Within r²SCAN+rVV10, cubic Ag₃InTiTe₄ (P4̄3m, cubic) is found to have a zz component of the Ag electric-field-gradient tensor in its principal axis system of -2.69 ×10²¹ V/m², a quadrupole asymmetry parameter for silver of 0.00, a zz component of the In electric-field-gradient tensor in its principal axis system of 0.00 ×10²¹ V/m², a zz component of the Ti electric-field-gradient tensor in its principal axis system of 0.00 ×10²¹ V/m², a zz component of the Te electric-field-gradient tensor in its principal axis system of -1.51 ×10²¹ V/m² and a quadrupole asymmetry parameter for tellurium of 0.00.
Within r²SCAN, tetragonal Ni₆GeSi (P4/mmm, tetragonal) is found to have a zz component of the Ge electric-field-gradient tensor in its principal axis system of -0.30 ×10²¹ V/m², a quadrupole asymmetry parameter for germanium of 0.00, a magnitude of CQ(Ge) of 1.43 MHz, a highest NQR transition frequency for Ge of 0.239 MHz, a zz component of the Si electric-field-gradient tensor in its principal axis system of -0.43 ×10²¹ V/m² and a quadrupole asymmetry parameter for silicon of 0.00.
Within r²SCAN+rVV10, Cs2LiGeBr5 (Cmc21) is found to have a zz component of the Li electric-field-gradient tensor in its principal axis system of 0.102 ×10²¹ V/m², a quadrupole asymmetry parameter for lithium of 0.26, a magnitude of CQ(Li) of 0.098 MHz, a highest NQR transition frequency for Li of 0.050 MHz, a zz component of the Ge electric-field-gradient tensor in its principal axis system of -6.16 ×10²¹ V/m² and a quadrupole asymmetry parameter for germanium of 0.23.
orthorhombic AgAu₃Zn₂ (Cmmm, orthorhombic) was studied in r²SCAN, where its zz component of the Ag electric-field-gradient tensor in its principal axis system equals 2.45 ×10²¹ V/m², its quadrupole asymmetry parameter for silver equals 0.67, its zz component of the Zn electric-field-gradient tensor in its principal axis system equals -1.35 ×10²¹ V/m², its quadrupole asymmetry parameter for zinc equals 0.79, its magnitude of CQ(Zn) equals 3.99 MHz and its highest NQR transition frequency for Zn equals 1.09 MHz.